Calculated properties

compound & space group & system & theory & remark & result & expt. \\
\hline
TaZrCu(100) surface & I4mm & 8.6 Å thick layer & PET-MAD-S 1.6 (machine-learned potential) & - & surface energy 2.21 J/m2 & - \\
hcp cadmium & P6$_3$/mmc & - & PBEsol & - & resistivity times mean free path, ρλ (along c) 10.82 10⁻¹⁶ Ω m² & - \\
D022 VNi3 & I4/mmm & (100) surface, 7.1 Å film & r2SCAN & - & density of states within about 0.2 eV of the Fermi level 1.154 states/eV per atom & - \\
GeSi$_9$ & R3m & - & PBE & - & calculated widest gap near the Fermi level 0.523 eV; calculated gap between filled and empty levels 0.523 eV & - \\
hcp silver(11$\bar{2}$0) surface & - & 4.4 Å thick layer & rev-vdW-DF2 & doubtful: it includes the strain energy of another functional's geometry & surface energy 1.17 J/m2 & Ag (Fm-3m): mean surface energy 1.1 J/m² (at the melting point) \\
SnCSi6 & R3m & (11-20) surface, 3.7 Å film & PBEsol & - & electron affinity 4.55 eV & - \\
TiW$_2$ & C2/m & - & LDA & doubtful: it includes the strain energy of another functional's geometry & formation energy -0.06 eV/atom & - \\
Nb$_2$VCN$_2$ & I4/mmm & - & r2SCAN & - & lattice constant a 3.061 Å; lattice constant c 13.33 Å; density 7.361 g/cm³; mean distance to the nearest neighbour 2.097 Å; shortest distance between two atoms 2.023 Å & - \\